Relaxed structures from a DFT study of interstitial H near the interface of HfO2 on Ge(001)

They can include metastable forms and reference structures, such as a clean host or a free molecule. Learned potentials proposed many of the starting structures, and made any amorphous part.

A periodic cell (Ge88H5Hf37O86, charge -1), relaxed in r2SCAN:
216
Lattice="11.3521 0 0 0 11.3521 0 -0.0988 -0.4446 27.7928" pbc="T T T"
Ge 11.053 8.759 0.449
Ge 0.318 2.439 0.481
Ge 5.819 7.94 0.523
Ge 2.627 0.049 0.617
Ge 5.073 3.213 0.647
Ge 3.258 4.98 0.644
Ge 8.107 5.509 0.554
Ge 8.744 11.294 0.7
Ge 9.784 7.009 1.681
Ge 7.044 9.774 1.72
Ge 4.17 1.364 1.943
Ge 1.426 4.071 1.95
Ge 4.156 6.867 1.943
Ge 6.887 4.064 2.044
Ge 1.272 9.873 1.962
Ge 10.056 1.387 2.077
Ge 11.248 5.581 3.157
Ge 8.445 8.395 3.247
Ge 5.625 11.201 3.202
Ge 2.732 8.384 3.267
Ge 8.453 2.723 3.362
Ge 2.739 2.652 3.453
Ge 5.591 5.57 3.461
Ge 11.32 11.226 3.503
Ge 7.033 1.23 4.698
Ge 9.872 4.202 4.71
Ge 1.314 6.943 4.664
Ge 4.195 9.813 4.676
Ge 4.168 4.108 4.805
Ge 7.046 7.025 4.758
Ge 9.826 9.772 4.764
Ge 1.37 1.278 4.892
Ge 5.629 2.671 6.137
Ge 2.728 5.551 6.133
Ge 11.276 8.345 6.128
Ge 5.602 8.421 6.145
Ge 11.264 2.749 6.172
Ge 8.461 5.602 6.157
Ge 2.815 11.193 6.2
Ge 8.418 11.205 6.159
Ge 7.038 4.133 7.53
Ge 4.159 6.977 7.528
Ge 1.349 9.756 7.549
Ge 4.223 1.288 7.596
Ge 9.835 1.296 7.557
Ge 1.352 4.144 7.584
Ge 9.882 6.973 7.611
Ge 7.016 9.818 7.597
Ge 5.58 5.544 8.927
Ge 11.275 11.197 8.932
Ge 5.601 -0.135 9.017
Ge 2.794 2.731 8.988
Ge 8.453 2.749 8.97
Ge 11.29 5.525 9.006
Ge 2.748 8.349 8.983
Ge 8.472 8.428 9.004
Ge 1.346 1.266 10.316
Ge 7.012 6.968 10.315
Ge 7.022 1.337 10.358
Ge 9.914 4.095 10.432
Ge 4.189 4.179 10.44
Ge 1.34 6.935 10.425
Ge 4.151 9.777 10.385
Ge 9.903 9.83 10.462
Ge 8.471 5.608 11.716
Ge 5.582 8.346 11.75
Ge 2.706 -0.147 11.756
Ge 8.498 0.03 11.782
Ge -0.011 2.607 11.826
Ge 5.615 2.723 11.808
Ge 2.712 5.534 11.902
Ge -0.004 8.362 11.883
Ge 7.026 9.888 13.001
Ge 4.072 1.331 13.126
Ge 7.199 4.077 13.124
Ge 1.32 4.049 13.307
Ge 4.151 6.995 13.271
Ge 9.853 6.95 13.277
Ge 1.304 9.899 13.327
Ge 9.965 1.235 13.39
Ge 5.932 5.734 14.316
Ge 5.512 -0.15 14.352
Ge 9.072 3.242 14.534
Ge 10.782 5.039 14.462
Ge 8.351 8.523 14.496
Ge 3.121 8.813 14.616
Ge 10.558 10.455 14.605
Ge 2.704 2.568 14.741
O 6.867 7.277 14.689
O 4.392 10.043 15.206
H 6.312 0.548 15.469
O 4.007 3.26 15.652
O 1.781 1.516 15.825
H 11.192 5.299 15.9
H 0.525 0.279 16.137
O 5.954 5.319 16.052
O 8.668 3.08 16.249
O 3.125 5.71 16.172
O 8.029 8.892 16.229
O 2.692 8.493 16.267
O 11.192 10.936 16.317
O 8.567 6.01 16.689
Hf 6.741 7.215 16.826
O 0.218 7.824 16.886
Hf 4.201 4.461 17.3
O 5.062 8.06 17.268
O 4.418 0.724 17.398
Hf 2.006 6.819 17.357
O 8.288 0.558 17.525
O 5.906 3.089 17.48
Hf 7.611 4.269 17.496
Hf 4.228 9.858 17.482
O 2.264 10.648 17.498
Hf 2.505 1.277 17.793
O 2.471 3.319 17.924
O 0.394 5.626 17.926
O 6.214 10.406 17.875
Hf 6.336 1.194 18.008
Hf 0.611 9.554 17.98
Hf 9.989 6.843 18.077
Hf 8.263 9.929 18.16
O 10.003 8.903 18.335
O 6.042 5.648 18.395
O 7.763 7.799 18.55
O 0.519 1.257 18.635
Hf 9.78 1.582 18.663
O 3.055 5.645 18.749
O 10.526 3.541 18.922
O 1.987 8.236 18.873
O 8.045 2.736 18.988
O 8.544 5.296 19.005
Hf 1.07 4.149 19.133
O 9.754 -0.276 19.413
O 4.056 9.875 19.543
O 5.798 0.926 19.9
O 2.9 1.101 19.899
Hf 6.951 6.523 19.932
O 0.906 10.243 19.888
O 4.354 3.696 19.958
O 10.376 6.757 20.034
O 7.588 10.117 20.095
Hf 9.149 3.996 20.482
O 5.989 8.172 20.57
Hf 0.949 0.835 20.7
Hf 3.503 5.413 20.74
Hf 2.468 9.096 20.726
Hf 5.673 10.258 20.705
O 10.03 1.876 20.783
O 1.23 2.867 20.792
O 1.404 5.379 20.786
Hf 4.457 2.05 20.967
Hf 9.217 10.371 21.238
O 7.971 5.499 21.349
O 3.386 7.334 21.309
O 5.454 5.782 21.464
O 10.547 4.551 21.816
Hf 10.885 6.753 21.919
O 9.4 8.53 21.991
O 8.11 3.116 22.105
O 0.867 8.354 22.055
O 4.142 9.555 22.077
O 1.979 10.867 22.051
O 10.847 -0.149 22.215
O 5.376 0.341 22.334
Hf 5.139 7.732 22.398
O 8.223 0.253 22.465
O 3.195 1.784 22.536
Hf 1.061 4.011 22.499
O 3.093 4.443 22.51
O 5.377 3.157 22.629
Hf 6.794 4.57 22.735
Hf 9.571 1.86 22.818
O 6.735 9.275 22.792
O 0.259 2.158 23.281
Hf 3.569 -0.084 23.368
O 0.815 5.868 23.436
O 6.737 6.741 23.412
Hf 0.596 9.863 23.379
O 9.535 6.466 23.487
Hf 8.321 8.171 23.773
Hf 6.689 -0.222 23.917
Hf 3.814 3.264 23.997
O 4.555 7.504 24.338
O 2.403 9.797 24.291
O 9.461 3.387 24.448
O 10.336 9.06 24.432
O 1.79 3.718 24.586
O 9.383 0.93 24.675
O 7.273 4.633 24.705
O 4.934 10.467 24.716
O 2.993 1.412 24.945
O 6.8 1.572 24.92
O 0.321 -0.131 25.047
O 4.725 4.765 24.961
O 7.983 9.9 24.977
Hf 1.018 1.786 25.148
Hf 9.261 5.37 25.128
Hf 5.991 6.293 25.327
Hf 1.42 5.729 25.393
O 8.068 7.02 25.56
Hf 3.604 8.837 25.605
Hf 9.789 10.579 25.631
Hf 8.372 2.318 25.785
O 2.154 7.5 25.811
O 10.968 5.685 26.098
O 11.036 2.38 26.635
O 5.186 7.818 26.68
O 2.458 4.833 26.898
H 0.257 7.956 26.918
O 8.55 0.538 27.042
H 5.458 2.364 27.037
O 8.566 4.101 26.968
O 3.316 9.958 27.246
O 1.463 0.841 27.601
O 6.62 6.023 27.63
O 9.866 9.72 27.614

A periodic cell (Ge88H5Hf37O86, net moment 1 μB), relaxed in r2SCAN:
216
Lattice="11.3521 0 0 0 11.3521 0 -0.0988 -0.4446 27.7928" pbc="T T T"
Ge 11.088 8.758 0.445
Ge 0.33 2.445 0.458
Ge 8.145 5.513 0.536
Ge 5.864 7.945 0.512
Ge 2.643 0.078 0.596
Ge 5.112 3.217 0.635
Ge 3.299 4.973 0.623
Ge 8.782 11.275 0.691
Ge 9.813 7.016 1.67
Ge 7.073 9.78 1.713
Ge 4.195 1.378 1.926
Ge 1.445 4.088 1.916
Ge 4.18 6.88 1.911
Ge 1.295 9.901 1.946
Ge 6.919 4.079 2.028
Ge 10.082 1.391 2.059
Ge 11.278 5.597 3.139
Ge 2.764 8.407 3.238
Ge 8.475 8.404 3.236
Ge 5.652 11.217 3.183
Ge 8.483 2.737 3.341
Ge 2.76 2.673 3.426
Ge 5.616 5.589 3.436
Ge -0.002 11.249 3.495
Ge 1.343 6.969 4.636
Ge 7.061 1.248 4.675
Ge 9.902 4.218 4.689
Ge 7.066 7.04 4.742
Ge 4.223 9.831 4.654
Ge 9.855 9.791 4.742
Ge 4.189 4.13 4.778
Ge 1.401 1.308 4.88
Ge 5.655 2.695 6.107
Ge 2.754 5.578 6.106
Ge 8.489 5.617 6.133
Ge 5.626 8.444 6.128
Ge 11.31 8.374 6.103
Ge 8.445 11.221 6.133
Ge 11.294 2.78 6.161
Ge 2.851 11.219 6.179
Ge 9.869 1.308 7.525
Ge 7.061 4.152 7.505
Ge 4.176 7.005 7.507
Ge 1.383 9.787 7.527
Ge 4.261 1.314 7.575
Ge 1.378 4.189 7.57
Ge 9.906 7.007 7.571
Ge 7.042 9.841 7.575
Ge 11.311 -0.129 8.913
Ge 8.48 2.753 8.931
Ge 5.604 5.576 8.896
Ge 5.644 -0.104 9.004
Ge 2.822 2.758 8.954
Ge -0.033 5.595 8.985
Ge 2.776 8.389 8.972
Ge 8.5 8.45 8.976
Ge 1.378 1.305 10.293
Ge 7.03 7 10.285
Ge 7.081 1.347 10.36
Ge 9.933 4.128 10.351
Ge 4.209 4.213 10.397
Ge 1.343 7.024 10.433
Ge 4.191 9.812 10.373
Ge 9.927 9.853 10.433
Ge 2.714 -0.132 11.748
Ge 8.464 5.583 11.652
Ge 5.634 8.391 11.748
Ge 8.6 0.058 11.804
Ge -0.022 2.648 11.76
Ge 5.65 2.757 11.758
Ge 2.731 5.593 11.847
Ge -0.008 8.451 11.935
Ge 7.109 9.924 13.018
Ge 4.142 1.344 13.068
Ge 7.235 4.055 13.104
Ge 1.308 4.117 13.216
Ge 9.835 6.905 13.197
Ge 4.167 7.029 13.221
Ge 10.182 1.172 13.38
Ge 1.232 10.078 13.416
Ge 5.888 5.675 14.315
Ge 5.591 -0.088 14.351
Ge 10.784 5.044 14.446
Ge 9.129 3.178 14.522
Ge 8.278 8.362 14.466
Ge 2.797 2.706 14.587
Ge 3.172 8.92 14.575
O 6.783 7.247 14.71
O 4.467 10.109 15.192
H 1.351 0.888 15.316
Ge 10.755 9.377 15.442
H 6.344 0.663 15.467
O 1.812 1.621 15.749
O 3.95 3.347 15.677
H 11.224 5.402 15.853
O 5.887 5.284 16.056
O 8.591 3.039 16.204
O 2.887 8.537 16.245
O 8.059 8.769 16.231
O 3.062 5.799 16.287
O 0.346 8.282 16.527
O 8.491 5.93 16.7
O 10.4 10.561 16.753
Hf 6.662 7.172 16.855
Hf 1.945 7.041 17.345
O 4.345 0.7 17.442
Hf 4.096 4.504 17.378
O 5.061 8.076 17.39
O 5.814 3.041 17.514
Hf 7.503 4.17 17.463
Hf 4.204 9.881 17.464
O 2.119 10.676 17.458
O 8.264 0.575 17.666
O 6.251 10.405 17.738
Hf 2.45 1.268 17.936
O 2.322 3.336 17.923
O 0.288 5.903 17.862
Hf 6.299 1.135 18.023
Hf 8.378 9.891 18.048
Hf 9.731 6.635 18.253
Hf 0.367 9.886 18.261
O 5.854 5.631 18.39
O 7.713 7.733 18.568
O 10.057 8.576 18.562
O 0.475 1.151 18.663
Hf 9.78 1.568 18.712
O 2.852 5.687 18.806
O 10.516 3.59 18.865
O 1.823 8.346 18.921
O 8.061 2.758 19.011
O 8.306 5.252 18.997
Hf 1.007 4.348 19.113
O 9.902 10.897 19.332
O 4.074 9.903 19.538
O 5.769 0.917 19.912
O 2.887 1.134 19.933
Hf 6.784 6.482 19.939
O 4.279 3.738 19.951
O 7.615 10.163 19.996
O 0.988 10.407 20.073
O 10.206 6.151 20.177
Hf 9.154 4.099 20.489
O 5.963 8.185 20.569
O 1.246 2.988 20.701
Hf 2.499 9.155 20.738
Hf 5.721 10.267 20.728
O 10.066 1.788 20.762
Hf 3.428 5.443 20.79
Hf 0.959 0.949 20.913
O 1.296 5.481 20.898
Hf 4.461 2.086 20.976
Hf 9.219 10.347 21.206
O 7.87 5.504 21.344
O 3.372 7.37 21.307
O 5.375 5.794 21.497
O 9.408 8.496 21.915
O 10.493 4.32 21.999
Hf 10.97 6.688 21.953
O 0.861 8.34 22.026
O 8.088 3.128 22.079
O 4.154 9.585 22.083
O 10.835 -0.226 22.232
O 1.99 10.908 22.161
O 8.234 0.279 22.428
O 5.373 0.376 22.35
Hf 5.124 7.762 22.414
O 3.156 1.818 22.511
Hf 1.047 3.968 22.521
O 3.072 4.481 22.544
O 5.348 3.149 22.624
O 6.758 9.322 22.716
Hf 9.566 1.906 22.802
Hf 6.767 4.561 22.751
O 0.348 2.025 23.153
Hf 3.595 -0.07 23.412
O 6.748 6.778 23.391
Hf 0.616 9.83 23.392
O 0.802 5.839 23.475
O 9.571 6.458 23.453
Hf 8.349 8.165 23.715
Hf 6.72 -0.193 23.899
Hf 3.8 3.281 24.003
O 4.567 7.499 24.342
O 2.446 9.755 24.295
O 10.342 9.021 24.408
O 9.528 3.372 24.451
O 9.469 0.921 24.643
O 1.743 3.671 24.581
O 7.327 4.66 24.682
O 4.978 10.471 24.721
O 2.999 1.402 24.939
O 6.899 1.584 24.91
O 4.787 4.769 24.892
O 8.002 9.893 24.921
O 0.357 -0.194 25.067
Hf 1.012 1.728 25.132
Hf 9.297 5.369 25.11
Hf 6.042 6.315 25.317
Hf 1.433 5.705 25.427
O 8.109 7.03 25.519
Hf 3.624 8.822 25.626
Hf 9.797 10.546 25.608
Hf 8.476 2.29 25.811
O 2.189 7.465 25.847
O 10.986 5.676 26.129
O 11.008 2.339 26.606
O 5.239 7.834 26.667
O 2.535 4.758 26.842
O 8.601 4.102 26.948
H 0.303 7.954 26.922
O 8.587 0.501 27.016
H 5.485 2.379 27.018
O 3.332 9.972 27.237
O 1.494 0.876 27.554
O 6.665 6.033 27.602
O 9.888 9.699 27.592

A periodic cell (Ge88H5Hf37O86, charge +1), relaxed in r2SCAN:
216
Lattice="11.3521 0 0 0 11.3521 0 -0.0988 -0.4446 27.7928" pbc="T T T"
Ge 11.086 8.764 0.436
Ge 0.329 2.452 0.452
Ge 8.148 5.518 0.535
Ge 5.867 7.95 0.511
Ge 2.644 0.086 0.587
Ge 5.115 3.221 0.63
Ge 3.305 4.975 0.614
Ge 8.778 11.282 0.689
Ge 9.813 7.024 1.663
Ge 7.071 9.787 1.71
Ge 4.193 1.386 1.919
Ge 1.445 4.097 1.904
Ge 4.177 6.887 1.901
Ge 1.293 9.91 1.934
Ge 6.919 4.085 2.023
Ge 10.082 1.398 2.052
Ge 11.278 5.605 3.128
Ge 2.762 8.417 3.222
Ge 8.474 8.411 3.227
Ge 5.648 11.224 3.174
Ge 8.484 2.743 3.331
Ge 2.758 2.682 3.416
Ge 5.613 5.596 3.425
Ge -0.002 11.257 3.485
Ge 1.341 6.982 4.621
Ge 4.217 9.84 4.64
Ge 7.06 1.256 4.661
Ge 9.901 4.225 4.674
Ge 7.063 7.047 4.728
Ge 9.853 9.801 4.729
Ge 4.186 4.14 4.765
Ge 1.4 1.317 4.869
Ge 5.655 2.705 6.09
Ge 11.291 2.791 6.147
Ge 2.751 5.591 6.088
Ge 8.485 5.622 6.117
Ge 11.306 8.384 6.087
Ge 5.62 8.452 6.11
Ge 8.443 11.23 6.12
Ge 2.852 11.228 6.168
Ge 9.864 1.32 7.509
Ge 1.373 4.206 7.549
Ge 7.055 4.162 7.492
Ge 4.173 7.015 7.49
Ge 9.898 7.016 7.549
Ge 1.377 9.798 7.509
Ge 4.266 1.327 7.557
Ge 7.035 9.848 7.553
Ge 11.304 -0.118 8.898
Ge 2.827 2.78 8.925
Ge 8.478 2.764 8.922
Ge 5.599 5.587 8.886
Ge 5.652 -0.09 8.989
Ge 11.312 5.611 8.966
Ge 2.77 8.399 8.953
Ge 8.48 8.448 8.951
Ge 1.386 1.326 10.249
Ge 9.922 4.154 10.334
Ge 7.023 7.003 10.281
Ge 4.194 9.819 10.34
Ge 7.083 1.362 10.353
Ge 4.208 4.223 10.382
Ge 1.344 7.03 10.413
Ge 9.911 9.845 10.395
Ge 2.721 -0.105 11.705
Ge 0.008 2.687 11.722
Ge 8.454 5.591 11.666
Ge 5.62 8.409 11.739
Ge 8.587 0.026 11.791
Ge 5.64 2.76 11.751
Ge 2.72 5.603 11.839
Ge -0.036 8.451 11.906
Ge 7.077 9.934 13.028
Ge 4.124 1.36 13.057
Ge 7.215 4.053 13.1
Ge 1.311 4.132 13.223
Ge 9.832 6.919 13.207
Ge 4.133 7.065 13.199
Ge 10.18 1.213 13.286
Ge 1.176 10.139 13.313
Ge 5.837 5.671 14.334
Ge 5.562 -0.063 14.352
Ge 9.137 3.196 14.546
Ge 10.796 5.062 14.46
Ge 8.217 8.338 14.455
Ge 2.794 2.714 14.595
Ge 3.116 8.975 14.596
O 6.749 7.236 14.713
O 4.421 10.144 15.184
H 1.343 0.9 15.32
H 6.321 0.683 15.464
Ge 10.746 9.33 15.478
O 3.961 3.353 15.668
O 1.811 1.629 15.751
H 11.232 5.408 15.872
O 5.875 5.279 16.064
O 8.593 3.023 16.207
O 2.877 8.538 16.248
O 8.082 8.753 16.215
O 3.071 5.794 16.296
O 0.356 8.257 16.534
O 8.489 5.913 16.702
O 10.395 10.537 16.756
Hf 6.657 7.16 16.872
Hf 4.098 4.494 17.395
Hf 1.954 7.028 17.364
O 5.056 8.077 17.377
O 4.347 0.7 17.456
O 5.815 3.036 17.516
Hf 7.505 4.162 17.483
Hf 4.209 9.887 17.486
O 2.12 10.674 17.458
O 8.273 0.571 17.676
O 6.258 10.406 17.712
O 2.325 3.331 17.924
O 0.294 5.895 17.864
Hf 6.306 1.131 18.036
Hf 2.449 1.265 17.953
Hf 8.386 9.887 18.054
Hf 9.735 6.626 18.261
Hf 0.376 9.887 18.283
O 5.864 5.631 18.392
O 7.713 7.731 18.567
O 10.064 8.567 18.557
O 0.472 1.142 18.657
Hf 9.787 1.562 18.729
O 2.857 5.682 18.813
O 10.514 3.587 18.871
O 1.826 8.349 18.929
O 8.057 2.755 19.011
O 8.306 5.25 19.009
Hf 1.007 4.339 19.123
O 9.908 10.884 19.339
O 4.087 9.899 19.548
O 5.773 0.908 19.922
O 2.888 1.128 19.942
O 4.281 3.733 19.946
Hf 6.789 6.481 19.956
O 7.616 10.161 19.99
O 0.999 10.413 20.084
O 10.209 6.149 20.181
Hf 9.155 4.098 20.502
O 5.968 8.181 20.576
O 1.246 2.982 20.704
O 10.066 1.782 20.769
Hf 3.433 5.437 20.798
Hf 2.504 9.153 20.754
Hf 5.732 10.264 20.753
Hf 0.968 0.947 20.943
O 1.299 5.476 20.9
Hf 4.464 2.083 20.983
Hf 9.216 10.343 21.216
O 3.376 7.365 21.31
O 7.875 5.503 21.357
O 5.379 5.788 21.501
O 9.409 8.493 21.918
O 10.495 4.317 22.004
Hf 10.974 6.688 21.959
O 0.866 8.339 22.031
O 8.087 3.125 22.084
O 4.154 9.579 22.094
O 10.835 -0.235 22.238
O 1.993 10.902 22.175
O 8.23 0.279 22.429
O 5.371 0.376 22.36
Hf 5.123 7.758 22.424
O 3.151 1.814 22.512
Hf 1.05 3.965 22.527
O 3.075 4.475 22.546
O 5.348 3.143 22.624
O 6.759 9.326 22.711
Hf 9.566 1.904 22.81
Hf 6.766 4.556 22.763
O 0.352 2.016 23.149
Hf 3.596 -0.072 23.426
O 6.75 6.778 23.397
Hf 0.616 9.824 23.404
O 0.807 5.837 23.477
O 9.578 6.458 23.458
Hf 8.353 8.161 23.72
Hf 6.721 -0.191 23.91
Hf 3.803 3.277 24.008
O 4.565 7.492 24.347
O 2.445 9.754 24.308
O 10.341 9.018 24.415
O 9.533 3.369 24.452
O 9.456 0.919 24.645
O 1.743 3.666 24.58
O 7.336 4.655 24.691
O 4.981 10.466 24.727
O 3.004 1.4 24.944
O 6.89 1.591 24.912
O 4.801 4.766 24.878
O 8 9.888 24.924
O 0.351 -0.192 25.069
Hf 1.016 1.726 25.138
Hf 9.306 5.368 25.114
Hf 6.048 6.313 25.322
Hf 1.438 5.705 25.429
O 8.115 7.026 25.523
Hf 3.626 8.818 25.634
Hf 9.792 10.548 25.61
Hf 8.469 2.297 25.811
O 2.19 7.462 25.861
O 10.994 5.672 26.136
O 11.005 2.343 26.602
O 5.247 7.838 26.666
O 2.555 4.745 26.826
H 0.296 7.962 26.91
O 8.58 0.505 27.016
H 5.487 2.382 27.014
O 8.608 4.103 26.953
O 3.34 9.973 27.242
O 1.496 0.886 27.545
O 6.667 6.036 27.604
O 9.882 9.704 27.594

A periodic cell (Ge88H5Hf37O86, charge +1), relaxed in HSE06:
216
Lattice="11.3521 0 0 0 11.3521 0 -0.0988 -0.4446 27.7928" pbc="T T T"
Ge 0.409 2.42 0.54
Ge 5.938 7.896 0.506
Ge 11.174 8.71 0.549
Ge 2.695 0.03 0.625
Ge 3.349 4.985 0.623
Ge 8.23 5.489 0.556
Ge 5.16 3.217 0.674
Ge 8.864 11.236 0.734
Ge 9.864 6.989 1.742
Ge 7.122 9.757 1.734
Ge 4.244 1.358 1.947
Ge 4.247 6.872 1.943
Ge 1.511 4.097 1.95
Ge 1.362 9.892 2.029
Ge 10.137 1.372 2.119
Ge 6.982 4.076 2.06
Ge 11.335 5.586 3.197
Ge 5.708 11.21 3.213
Ge 2.835 8.395 3.293
Ge 8.516 8.399 3.281
Ge 8.533 2.73 3.387
Ge 2.824 2.674 3.454
Ge 5.676 5.585 3.472
Ge 0.058 11.248 3.564
Ge 7.101 1.251 4.718
Ge 9.945 4.219 4.741
Ge 1.392 6.973 4.69
Ge 4.275 9.839 4.705
Ge 4.239 4.136 4.818
Ge 7.105 7.047 4.793
Ge 9.894 9.796 4.79
Ge 1.456 1.329 4.931
Ge 5.696 2.703 6.154
Ge -0.011 2.796 6.212
Ge 2.802 5.588 6.155
Ge 8.527 5.627 6.185
Ge -0.006 8.382 6.152
Ge 5.671 8.458 6.185
Ge 2.896 11.23 6.232
Ge 8.493 11.242 6.181
Ge 4.297 1.336 7.631
Ge 9.902 1.346 7.58
Ge 1.409 4.218 7.623
Ge 7.088 4.17 7.56
Ge 4.207 7.029 7.564
Ge 9.931 7.029 7.629
Ge 1.404 9.808 7.577
Ge 7.085 9.871 7.621
Ge -0.027 -0.1 8.965
Ge 2.851 2.788 9.002
Ge 8.52 2.799 8.995
Ge -0.006 5.627 9.04
Ge 5.631 5.597 8.953
Ge 2.793 8.412 9.024
Ge 8.52 8.482 9.034
Ge 5.695 -0.072 9.052
Ge 1.399 1.335 10.332
Ge 7.037 7.043 10.347
Ge 7.133 1.38 10.416
Ge 9.939 4.207 10.438
Ge 4.219 9.856 10.395
Ge 4.231 4.236 10.457
Ge 1.354 7.049 10.498
Ge 9.957 9.876 10.499
Ge 2.78 -0.066 11.754
Ge 0.017 2.723 11.788
Ge 5.717 2.811 11.797
Ge 8.5 5.716 11.76
Ge 5.591 8.402 11.791
Ge 8.56 0.019 11.876
Ge 2.731 5.602 11.904
Ge 0.036 8.518 11.998
Ge 4.201 1.41 13.085
Ge 7.009 9.941 13.093
Ge 7.185 4.218 13.166
Ge 1.291 4.163 13.309
Ge 4.083 7.09 13.296
Ge 9.877 7.054 13.344
Ge 9.963 1.445 13.355
Ge 1.337 10.144 13.381
Ge 5.454 -0.133 14.436
Ge 5.785 5.764 14.365
Ge 10.774 5.128 14.541
Ge 2.703 2.592 14.589
Ge 9.026 3.38 14.553
Ge 8.152 8.404 14.571
Ge 3.038 8.899 14.662
O 6.712 7.298 14.794
Ge 0.141 0.5 15.059
O 4.325 10.073 15.281
O 1.839 1.174 15.358
H 6.245 0.559 15.545
H 11.143 9.512 15.619
H 11.19 5.38 15.979
O 10.955 10.359 16.043
O 3.484 2.964 16.111
O 5.691 5.333 16.095
O 8.521 3.09 16.262
O 2.833 5.729 16.324
O 2.511 8.589 16.317
O 8.019 8.849 16.309
O 10.939 1.584 16.392
O 8.331 5.989 16.729
Hf 6.556 7.221 16.934
O 11.24 8.001 17.124
O 7.876 0.5 17.21
O 4.916 8.163 17.313
O 4.313 0.619 17.357
O 5.64 3.117 17.519
Hf 7.355 4.299 17.498
Hf 3.884 4.517 17.495
Hf 1.73 6.958 17.462
Hf 2.519 1.432 17.578
Hf 3.956 9.867 17.592
O 1.899 10.896 17.59
Hf 9.511 1.724 17.733
Hf 6.177 1.239 18.037
O 0.147 5.698 17.973
O 2.021 3.378 18.057
Hf 9.739 6.918 18.208
Hf 0.223 9.809 18.166
Hf 8.162 9.991 18.152
O 6.079 10.367 18.305
O 5.907 5.711 18.438
O 9.951 -0.093 18.461
O 7.687 7.755 18.58
O 7.839 2.605 18.817
O 2.815 5.822 18.834
O 10.402 3.182 18.916
O 1.766 8.486 18.931
O 8.405 5.129 19.023
O 9.816 8.945 18.973
Hf 0.719 4.245 19.276
O 3.926 9.948 19.593
O 2.644 1.209 19.661
O 4.107 3.825 19.75
O 5.585 1.038 19.917
Hf 6.89 6.43 20.023
O 10.151 6.602 20.083
O 0.439 10.519 20.129
O 7.827 10.451 20.117
Hf 8.948 3.683 20.465
O 6.116 8.208 20.595
Hf 5.765 10.29 20.574
Hf 4.169 2.145 20.771
O 1.184 2.918 20.799
Hf 3.348 5.483 20.786
Hf 2.448 9.106 20.801
O 1.224 5.504 20.908
O 10.173 1.36 20.98
Hf 9.697 10.365 20.979
Hf 0.969 0.927 21.228
O 7.773 5.161 21.319
O 3.37 7.394 21.323
O 5.337 5.786 21.427
O 10.442 4.358 21.613
Hf 10.885 6.726 21.872
O 0.89 8.268 22.027
O 9.518 8.587 21.956
O 4.258 9.555 22.006
O 8.062 2.869 22.143
O 2.047 10.71 22.1
O 5.511 0.255 22.351
O 3.045 1.62 22.352
O 5.21 3.036 22.439
O 2.933 4.329 22.417
Hf 5.197 7.742 22.419
O 8.437 -0.049 22.54
Hf 0.885 3.983 22.558
O 10.959 10.968 22.557
Hf 6.667 4.384 22.811
Hf 9.499 1.596 22.897
O 6.769 9.146 22.923
O 0.373 1.968 23.129
Hf 3.713 -0.186 23.345
O 6.775 6.63 23.321
O 9.51 6.404 23.356
O 0.676 5.784 23.505
Hf 0.71 9.625 23.545
Hf 8.426 8.176 23.709
Hf 6.816 -0.309 23.87
Hf 3.703 3.182 23.881
O 2.623 9.638 24.219
O 4.633 7.44 24.34
O 9.721 3.381 24.453
O 10.445 8.853 24.543
O 1.714 3.635 24.58
O 4.913 4.634 24.569
O 7.426 1.489 24.712
O 7.408 4.576 24.688
O 9.98 0.935 24.844
O 2.952 1.355 24.798
O 5.035 10.481 24.765
Hf 9.342 5.354 25.05
O 8.157 9.88 24.977
Hf 0.915 1.596 25.113
Hf 6.119 6.242 25.243
O 0.581 10.931 25.236
Hf 1.419 5.673 25.437
O 8.1 6.991 25.469
Hf 3.697 8.761 25.651
Hf 9.935 10.434 25.697
O 2.191 7.452 25.755
Hf 8.799 2.277 25.881
O 10.986 5.686 26.155
O 11.069 2.339 26.704
O 5.285 7.731 26.663
O 2.656 4.824 26.821
O 8.69 4.09 26.969
H 0.427 7.886 27.05
O 8.713 0.439 27.053
H 5.538 2.385 27.055
O 3.346 9.905 27.26
O 1.54 0.842 27.638
O 6.762 6.004 27.631
O 9.973 9.631 27.68
